Calculations on an In atom (bonded to 6 O at 2.17 to 2.30 Å) in amorphous In-Zn oxide (In:Zn = 5:1) (defect-free, quenched sample 6) with LAK on r²SCAN geometries (remark: such values missed their lab check, which had only other elements; a learned potential made the glass) yield a nuclear quadrupole interaction constant C_Q(¹¹⁵In) of 168 MHz. With LAK on r²SCAN geometries, we obtain for an In atom (with a share of the trapped electrons; neighbours O at 2.05, 2.23, 2.25 and 2.27 Å; nearest metal Ga at 2.84 Å; 1.78 Å from the defect) at an O vacancy with one H 2.0 Å away (charge -1; as H on metal; the missing O was bonded to 3 In and 1 Ga; the metals nearest to the vacant site are Ga at 1.8 Å, In at 1.8 Å, In at 2.2 Å, In at 2.4 Å and Ga at 3.8 Å) in amorphous phase of In-Ga-Zn-O with 3:2:1 cation stoichiometry (remark: such values missed their lab check, which had only other elements; a learned potential made the glass; it may ionize in a larger cell; metals trap two of the electrons, and in HSE06 such forms are almost never as stable as charge +1; the sign means little, as η is near 1) a nuclear quadrupole interaction constant C_Q(¹¹⁵In) of -180 MHz and an asymmetry parameter of the nuclear quadrupole interaction of 0.88. With LAK on r²SCAN geometries, we obtain for an In atom (bonded to 6 O at 2.08 to 2.45 Å) in In-Ga-O in the amorphous phase (In:Ga at. ratio 1:2) (quenched sample no. 5, free of defects) (remark: such values missed their lab check, which had only other elements; a learned potential made the glass) a nuclear quadrupole interaction constant C_Q(¹¹⁵In) of -258 MHz. With r²SCAN with semicore states, we obtain for an In atom (bonded to 5 O at 2.06 to 2.22 Å) in amorphous In-Zn oxide (In:Zn = 2:1) (defect-free, quenched sample 8) (remark: such values missed their lab check, which had only other elements; a learned potential made the glass) a nuclear quadrupole interaction constant C_Q(¹¹⁵In) of 259 MHz. Calculations on an In atom (bonded to 5 O at 2.06 to 2.19 Å) in amorphous phase of In-Ga-Zn-O with 2:3:1 cation stoichiometry (quenched sample no. 3, free of defects) with r²SCAN with semicore states (remark: such values missed their lab check, which had only other elements; a learned potential made the glass) yield a nuclear quadrupole interaction constant C_Q(¹¹⁵In) of -209 MHz. With DFT (r2SCAN), we obtain for an In atom (bonded to 5 O and 1 H; to 6 O without the defect; 1.93 Å from the defect) at an O vacancy holding two H (charge 0; as two H on metals; the missing O was bonded to 4 In; nearest metals In at 2.2 Å, In at 2.2 Å, In at 2.2 Å, In at 2.4 Å and In at 3.7 Å) in In-Ga-O in the amorphous phase (In:Ga at. ratio 3:1) (remark: such values missed their lab check, which had only other elements; a learned potential made the glass) a nuclear quadrupole interaction constant C_Q(¹¹⁵In) of 127 MHz and an asymmetry parameter of the nuclear quadrupole interaction of 0.86. With LAK on r²SCAN geometries, we obtain for an In atom (bonded to 6 O; 3.75 Å from the defect) at an O vacancy holding two H (charge 0; as two H on metals; the missing O was bonded to 2 In and 2 Zn; nearest metals Zn at 2.0 Å, In at 2.1 Å, Zn at 2.5 Å, In at 2.7 Å and In at 3.4 Å) in In-Zn-O in the amorphous phase (In:Zn at. ratio 1:1) (remark: such values missed their lab check, which had only other elements; a learned potential made the glass; the structure isn't a minimum in HSE06) a nuclear quadrupole interaction constant C_Q(¹¹⁵In) of 144 MHz. Calculations on an In atom (bonded to 4 O; to 6 O without the defect; 2.64 Å from the defect) at an O vacancy (charge +2; the missing O was bonded to 3 In and 1 Zn; nearest metals Zn at 2.1 Å, In at 2.2 Å, In at 2.4 Å, In at 2.6 Å and In at 3.5 Å) in amorphous phase of In-Ga-Zn-O with 2:1:3 cation stoichiometry with DFT (r2SCAN) (remark: such values missed their lab check, which had only other elements; a learned potential made the glass; includes a lasting rearrangement of the glass) yield a nuclear quadrupole interaction constant C_Q(¹¹⁵In) of -127 MHz and an asymmetry parameter of the nuclear quadrupole interaction of 0.58. Calculations on an In atom (bonded to 5 O; 3.93 Å from the defect) at an O vacancy (charge +2; the missing O was bonded to 4 In; nearest metals In at 2.0 Å, In at 2.6 Å, In at 2.6 Å, In at 2.7 Å and In at 3.6 Å) in amorphous In-Ga-Zn oxide (In:Ga:Zn = 4:1:1) with LAK on r²SCAN geometries (remark: such values missed their lab check, which had only other elements; a learned potential made the glass; includes a lasting rearrangement of the glass) yield a nuclear quadrupole interaction constant C_Q(¹¹⁵In) of 337 MHz. Calculations on an In atom (bonded to 6 O; 3.70 Å from the defect) at an O vacancy holding two H (charge +2; as one H on metal and a hydroxyl; the missing O was bonded to 1 In and 3 Zn; nearest metals Zn at 1.7 Å, In at 1.9 Å, Zn at 2.2 Å, Zn at 2.7 Å and In at 3.3 Å) in In-Zn-O in the amorphous phase (In:Zn at. ratio 1:2) with HSE06 on r²SCAN geometries (remark: such values missed their lab check, which had only other elements; a learned potential made the glass; the sign means little, as η is near 1) yield a nuclear quadrupole interaction constant C_Q(¹¹⁵In) of -106 MHz. With LAK on r²SCAN geometries, we obtain for an In atom (bonded to 5 O; 2.94 Å from the defect) at an O vacancy holding two H (charge +2; as one H on metal and a hydroxyl; the missing O was bonded to 2 In and 1 Ga; nearest metals Ga at 1.8 Å, In at 2.3 Å, In at 2.4 Å, Zn at 3.4 Å and Zn at 3.7 Å) in amorphous phase of In-Ga-Zn-O with 5:1:6 cation stoichiometry (remark: such values missed their lab check, which had only other elements; a learned potential made the glass) a nuclear quadrupole interaction constant C_Q(¹¹⁵In) of 172 MHz. Calculations on an In atom (bonded to 6 O; to 5 O without the defect; 3.92 Å from the defect) at an O vacancy with one H 2.3 Å away (charge -1; as H on metal; the missing O was bonded to 1 In, 2 Ga and 1 Zn; the metals nearest to the vacant site are Ga at 1.6 Å, In at 1.7 Å, Ga at 2.5 Å, Zn at 2.6 Å and In at 3.7 Å) in amorphous phase of In-Ga-Zn-O with 1:2:1 cation stoichiometry with LAK on r²SCAN geometries (remark: such values missed their lab check, which had only other elements; a learned potential made the glass; metals trap two of the electrons, and in HSE06 such forms are almost never as stable as charge +1) yield a nuclear quadrupole interaction constant C_Q(¹¹⁵In) of 297 MHz. Calculations on an In atom (with a share of the trapped electrons; neighbours O at 2.12, 2.18, 2.25 and 2.41 Å; nearest metal In at 2.84 Å; 1.97 Å from the defect) at an O vacancy with one H 2.5 Å away (charge -1; as H on metal; the missing O was bonded to 4 In; the metals nearest to the vacant site are In at 1.9 Å, In at 2.0 Å, In at 2.5 Å, In at 2.7 Å and Ga at 3.6 Å) in a-InGaZnO$_{4}$ at a low density of 5.53 g/cm³ with HSE06 on r²SCAN geometries (remark: such values missed their lab check, which had only other elements; a learned potential made the glass; metals trap two of the electrons, and in HSE06 such forms are almost never as stable as charge +1; includes a lasting rearrangement of the glass) yield a nuclear quadrupole interaction constant C_Q(¹¹⁵In) of -279 MHz and an asymmetry parameter of the nuclear quadrupole interaction of 0.86. Calculations on an In atom (bonded to 6 O; 3.72 Å from the defect) at interstitial H (charge -1; as H on metal; nearest metals In at 1.7 Å, Zn at 2.2 Å, Ga at 3.0 Å, In at 3.1 Å and In at 3.5 Å) in amorphous phase of In-Ga-Zn-O with 10:1:1 cation stoichiometry with DFT (r2SCAN) (remark: such values missed their lab check, which had only other elements; a learned potential made the glass; usually not the lowest form at this charge; includes a lasting rearrangement of the glass) yield a nuclear quadrupole interaction constant C_Q(¹¹⁵In) of 294 MHz and an asymmetry parameter of the nuclear quadrupole interaction of 0.17. With LAK on r²SCAN geometries, we obtain for an In atom (bonded to 6 O; 3.95 Å from the defect) at an O vacancy holding one H (charge -1; as H on metal; the missing O was bonded to 1 In and 2 Ga; nearest metals Ga at 1.3 Å, Ga at 2.0 Å, In at 2.2 Å, Ga at 3.5 Å and Ga at 3.6 Å) in In-Ga-O in the amorphous phase (In:Ga at. ratio 1:5) (remark: such values missed their lab check, which had only other elements; a learned potential made the glass; metals trap two of the electrons, and in HSE06 such forms are almost never as stable as charge +1) a nuclear quadrupole interaction constant C_Q(¹¹⁵In) of 249 MHz. Calculations on an In atom (bonded to 6 O; 2.75 Å from the defect) at interstitial H (charge +1; as a hydroxyl; nearest metals In at 2.6 Å, In at 2.6 Å, In at 2.8 Å, Ga at 2.8 Å and Ga at 3.0 Å) in In-Ga-O in the amorphous phase (In:Ga at. ratio 2:1) with HSE06 on r²SCAN geometries (remark: such values missed their lab check, which had only other elements; a learned potential made the glass) yield a nuclear quadrupole interaction constant C_Q(¹¹⁵In) of 191 MHz.